Calculated properties

With PET-OMat-S (machine-learned potential), we obtain for TiBi₂SrO₆ (R32) a lowest zone-centre optic mode frequency (negative when imaginary) of -255.0 cm⁻¹.
With HSE03, we obtain for PbSnZnCl₆ (P312) (on the lattice of CdSnPbCl6) a computed direct band gap of 2.399 eV.
With revPBE, we obtain for Hf₂SrBaO₆ (Cmmm) a computed direct band gap of 3.840 eV.
Calculations on Al₂Ga₃Mn₅ (C2/m) (spins alternating (010) planes) with DFT (r2SCAN) yield a D(E) averaged from about 0.4 eV below to about 0.4 eV above EF of 0.518 states/eV per atom and a highest spin magnetic moment among all atomic sites of 3.462 μB.
With DFT-PBEsol, we obtain for Ba2BiSbO6 (R-3) (+0.8% biaxial strain in the (10-10) plane) a lowest zone-centre optic mode frequency (negative when imaginary) of 52.80 cm⁻¹.
With PET-MAD-S 1.6+D3(BJ) (machine-learned potential), we obtain for BiTeF (P6₃mc) a volume per atom of 27.1 A^3/atom.
Calculations on In₇Pt₂Gd (I4/mmm) with PBE+U yield a highest spin magnetic moment among all atomic sites of 6.940 μB.
With DFT-PBE, we obtain for NaSb (P6₃/mmc) (started as wurtzite) (remark: doubtful) an average Fermi velocity of 3.324 10⁵ m/s.